Computed values

crystal, symmetry, method, result
C6H18Cl2N2O4, P1, r2SCAN+rVV10, electron effective mass me* at 7° from a 2.7 mₑ; me* (7° from [01−1]) 15 mₑ
Ca8AuAs5, I-4, r2SCAN+rVV10, conduction-band effective mass parallel to the ab plane 1.7 mₑ; effective electron mass in the c direction 2.8 mₑ
RbInI2, R-3m, r2SCAN+rVV10, conduction-band effective mass parallel to the ab plane 0.35 mₑ; effective electron mass in the c direction 1.1 mₑ
Cs3NaTc2O8, C2/m, r2SCAN, electron effective mass me* along the b direction 7.4 mₑ; electron effective mass at 2° from the c axis 19 mₑ; effective mass of conduction electrons along a direction inclined 2° to the reciprocal lattice vector a* 39 mₑ
Fe3OF5, Pmn21, r2SCAN+U, electron effective mass along [100] 16 mₑ; electron effective mass me* along the b direction 37 mₑ
C4H6N2O6, P-1, r2SCAN+rVV10, me* (8° from [011]) 2.6 mₑ; me* (20° from [11−1]) 14 mₑ
Ag5Zn2F12, C2/m, r2SCAN, electron effective mass me* along the b direction 1.2 mₑ; electron effective mass me* at 3° from a 9.7 mₑ
CrTiO4, C2/m, r2SCAN+U, electron effective mass me* along the b direction 1.6 mₑ; electron effective mass at 2° from the c axis 36 mₑ
K3Tl3CaBr8, R-3m, r2SCAN+rVV10, conduction-band effective mass parallel to the ab plane 0.43 mₑ; effective electron mass in the c direction 0.92 mₑ
Ba2NiTe3O12, R-3m, r2SCAN+U, conduction-band effective mass parallel to the ab plane 0.44 mₑ; effective electron mass in the c direction 0.41 mₑ
CrGe2F6, C2/c, r2SCAN+U+rVV10, electron effective mass at 27° from the normal to the ab plane 1.6 mₑ; electron effective mass me* along the b direction 5.0 mₑ; me* (2° from [10−1]) 6.2 mₑ
CaPb2UO6, P21/c, r2SCAN, me* (21° from [101]) 20 mₑ; electron effective mass me* along the b direction 23 mₑ